Computed values

crystal  symmetry  case  theory  remark  result  measured
Cd2SnSe4  I-42m  -  RS-DDH  -  computed widest gap near the Fermi level 2.090 eV; computed gap between filled and empty levels 2.090 eV  -
Ba3Sc2Bi4(010) slab  C2/m  9.9-Å-thick slab  HSEsol  doubtful: the k-mesh, or the interpolation on it, may be too coarse  computed band gap 0.89 eV  -
A15 Nb3In  -  Mn dopant on a Nb site, sublattice concentration 1/24  HSE12s  -  density of states within about 0.4 eV of the Fermi level 0.881 states/eV per atom; spin polarisation near the Fermi level -2.39 %; net spin moment of the cell 5.012 μB; largest spin moment on one atom 4.488 μB  -
WCoPt  Imm2  neutral W antisite on the Co site, 27-site supercell, all Δμ = 0 relative to the elemental phases  HSE  doubtful: it includes the strain energy of another functional's geometry  formation energy 0.57 eV  -
Pt5Zn2Al  Pbam  Ag dopant on a Pt site (next to 1 Al, 7 Pt and 4 Zn), sublattice concentration 1/20  r²SCAN  -  lattice constant a 5.413 Å; lattice constant b 10.66 Å; lattice constant c 4.037 Å; mean distance from the doped site to its 12 nearest neighbours 2.781 Å; change in volume per atom 0.368 %  -
CuAlSnSe4  I-4  Ge dopant on a Sn site, sublattice concentration 1/5  r2SCAN+D3(BJ)-ATM  -  computed widest gap near the Fermi level 1.042 eV; computed gap between filled and empty levels 1.042 eV  undoped CuAlSnSe4 (tetragonal): band gap = 1.9 eV
Mo3ReS4Se4  Imm2  -  r²SCAN  -  density of states within about 0.4 eV of the Fermi level 0.228 states/eV per atom  -
LaPtPdAl2(100) slab  P4/nmm  4.4-Å-thick slab  GGA-PBEsol  -  work function 3.05 eV  -
HfZr3Ni4Ga2Sb2  C2  -  GGA-PBEsol  doubtful  mean electron effective mass 0.56 electron masses  -
Ti4C(10-11) slab  R-3m  10.3-Å-thick slab  vdW-DF-cx  -  work function 2.60 eV  -
Ca2PbBr6(10-10) slab  P-31m  18.9-Å-thick slab  r2SCAN+rVV10  -  electron affinity 2.44 eV  -
CaZn2Al2  P4/nmm  -  r2SCAN+D3(BJ)  doubtful  density of states within about 0.2 eV of the Fermi level 0.304 states/eV per atom  -
La2FeZnC  P4/mmm  -  MACE-MPA-0 (machine-learned potential)  -  formation energy -0.25 eV per atom  -
MgYRh(10-10) slab  P-62m  12.5-Å-thick slab  optB88-vdW  doubtful: it includes the strain energy of another functional's geometry  surface energy 1.25 J/m²  -
IrRh3  -  (111) slab, thickness t ≈ 11 Å  GGA-PBEsol  -  density of states within about 0.2 eV of the Fermi level 1.460 states/eV per atom  -
ScPt4Au  F-43m  -  GGA-PBEsol  -  formation energy -0.56 eV per atom  -
Cd3ZnS2Se2  Cmm2  neutral Zn antisite on the Cd site (site 1 of 2), 32-site supercell, all Δμ = 0 relative to the elemental phases  PET-MAD-S 1.6 (machine-learned potential)  -  formation energy -0.20 eV  -
Ni7Au2  P-31m  neutral Ni antisite on the Au site, supercell size: 27 atoms  GGA-PBEsol  -  density of states within about 0.4 eV of the Fermi level 1.522 states/eV per atom; spin polarisation near the Fermi level -65.04 %; net spin moment of the cell 13.23 μB; largest spin moment on one atom 0.690 μB  -
In4Al3P2As5  P1  Sn dopant on an As site (site 2 of 5), sublattice concentration 1/10  r²SCAN  doubtful  substitution energy 1.91 eV  -
NbPO5  P4/nmm  -  r²SCAN  -  lattice constant a 6.428 Å; lattice constant c 4.090 Å  -
CaCo6As4  P-6m2  Rh dopant on a Co site (11-fold site), sublattice concentration 1/18  r2SCAN+rVV10  -  substitution energy -0.68 eV  -
CaMg5Pt6(010) slab  Cmmm  19.1-Å-thick slab  GGA-PBEsol  -  work function 4.08 eV  -
Pd8Cu3  C2/m  -  GGA-PBEsol  -  lowest optical phonon at the zone centre (negative if imaginary) 67.92 cm⁻¹  -
YAgCu(110) slab  I4mm  10.0-Å-thick slab  OFR2  -  work function 3.44 eV  -
Ti2VC  P63/mmc  -  PET-OMat-S (machine-learned potential)  -  lowest optical phonon at the zone centre (negative if imaginary) 57.17 cm⁻¹  -
BiIn3Se6  P21/m  (010) surface, 8.3 Å film  r²SCAN  -  electron affinity 4.15 eV  -
La3Zn2  I4/mmm  -  HISS  -  computed band gap 0.00 eV  -
MnPtSeS3  Pm  -  r²SCAN  not the ground state; doubtful: it includes the strain energy of another functional's geometry  energy of mixing from MnPtSe4 and MnPtS4 in the P2/m structure 2.861 meV/atom  -
Pt2S3Se  Cm  -  HSE06+D3  -  computed smallest direct gap 1.151 eV  -
BaPd4B  Pnma  neutral B vacancy, 24-atom cell, from the pure elements  GGA-PBEsol  -  formation energy 1.58 eV  -
Ta3NbMn2  P4/mmm  (101) surface, 11.7 Å film  r²SCAN  -  mean distance to the nearest neighbour 2.596 Å; distance between the film's outermost nuclei 10.39 Å; shortest distance between two atoms 2.447 Å  -
YScAs(100) slab  P4/nmm  4.1-Å-thick slab  MS-PBEl  -  density of states within about 0.2 eV of the Fermi level 1.265 states/eV per atom  -